Simulation summary

NaAlHfO4 (space group Pnma, orthorhombic) by hybrid DFT (HSE06) => calculated energy gap 5.57 eV
Lu2NiSi6 (space group C2/m, monoclinic) by DFT (r2SCAN) => magnetization M 0.00 μB/atom
Na3Ti8B18 (space group R-3m) by r2SCAN+rVV10 => D_calc 3.70 g cm⁻³, E_hull (compound itself excluded from the hull) 46 meV per atom, cohesive energy 6.29 eV per atom, total density of states (TDOS) at EF 0.15 per eV per atom
Zr2MoMnGe2 (space group P-4m2, tetragonal), (110) face by DFT (r2SCAN) => workfunction 3.99 eV
SrBi2O4 (space group R-3m, rhombohedral) by r2SCAN+U => formation enthalpy -1.88 eV per atom
Mg9Te2Se5S2 (space group Pmn21, orthorhombic) by r2SCAN+rVV10 => volume per atom 26.6 Å³/atom
Ca3MoO6 (space group R3, rhombohedral) by DFT (r2SCAN) => shear modulus 55 GPa, Young's modulus E 142 GPa
Li2SrOsSi (space group P4/nmm, tetragonal) by DFT (r2SCAN) => formation enthalpy -0.25 eV per atom
Li4Ca4Sb3As (space group Pmn21) by DD-RSH-CAM with spin-orbit coupling => calculated energy gap 1.31 eV
PbSn7Te8 (space group R3m, rhombohedral) by r2SCAN+rVV10 => shear modulus 24 GPa, Young's modulus E 59 GPa
Sr3In2Ge3O12 garnet by r2SCAN+rVV10 => shear modulus 62 GPa, Young's modulus E 160 GPa
LiCrTiO4 (space group P4122, tetragonal) by r2SCAN+U => D_calc 3.94 g cm⁻³, E_hull (compound itself excluded from the hull) -10 meV per atom
MgTi4(PO4)6 (space group R-3), (0001) surface by DFT (r2SCAN) => surface formation energy 0.96 J/m^2
Si4O7Te (space group Cm, monoclinic), (10-1) face by band alignment in G0W0 (on r2SCAN's bands) => IP (G0W0, most stable surface) 8.01 eV, EA (G0W0, most stable surface) 1.71 eV
Ca2LaSbO6 (space group P21/c, monoclinic) by r2SCANh => volume per atom 13.9 Å³/atom
GaThN (space group Cmcm, orthorhombic) by r2SCAN+rVV10 => formation enthalpy -1.30 eV per atom
K6Bi2O (space group C2/m, monoclinic) by r2SCAN+rVV10 => shear modulus 8 GPa, Young's modulus E 21 GPa
CsLa12Zn6Ge5AsO13 (space group P2/m, monoclinic) by hybrid DFT (HSE06) => calculated energy gap 0.14 eV
Ca2TeSe (space group P63/mmc) by r2SCAN+rVV10 => volume per atom 28.9 Å³/atom
Be2B2O5 (space group Fdd2, orthorhombic) by DFT (r2SCAN) => K0 138 GPa
InAlSb2 (space group I-42d), (101) surface by r2SCAN+rVV10 => surface formation energy 0.75 J/m^2
Mn2Fe2BAs2 (space group I4/m, tetragonal) by DFT (r2SCAN) => magnetization M 1.47 μB/atom
WRh2Zn (space group Fm-3m, cubic) by DFT (r2SCAN) (remark: the magnetic order is undecided) => maximum on-site magnetic moment 0.32 Bohr magnetons, magnetization 0.21 T, spin polarization ratio at the Fermi energy (absolute value) 24 %, energy change from FM to the most stable non-FM ordering 1 meV per magnetic atom
Li4MgCdAs2Te (space group P3m1, trigonal), neutral tellurium vacancy (VTe) by r2SCAN+rVV10 => change in net spin moment caused by a single vacancy 0.00 Bohr magnetons
α-Mg2P2O7 by DD-RSH-CAM => calculated energy gap 9.97 eV
HgZn4BeTe6 (space group C222, orthorhombic) by r2SCAN+rVV10 => K0 52 GPa
Ni13Pd5In6N4 (space group P4/mmm, tetragonal), neutral nitrogen vacancy (VN), N-rich by DFT (r2SCAN) => energy of formation 0.45 eV
MgGeO3 (space group C2/m, monoclinic), (100) face by DFT (r2SCAN) => surface formation energy 0.43 J/m^2
HfGeSi (space group Cmcm) by DFT (r2SCAN) => D_calc 9.07 g cm⁻³, E_hull (compound itself excluded from the hull) 61 meV per atom, cohesive energy 5.48 eV per atom, total density of states (TDOS) at EF 0.23 per eV per atom
MnRu2Te (space group Fm-3m, cubic) by DFT (r2SCAN) => calculated energy gap 0.00 eV
KBa3SiS3 (space group I-43m) by DFT (r2SCAN) => volume per atom 33.1 Å³/atom
Tl23Cu8RuBr48 (space group P-1, triclinic) by r2SCAN+U+rVV10 (remark: the magnetic order is undecided) => maximum on-site magnetic moment 1.23 Bohr magnetons, magnetization 0.01 T, spin polarization ratio at the Fermi energy (absolute value) 52 %, energy change from FM to the most stable non-FM ordering 0.0 meV per magnetic atom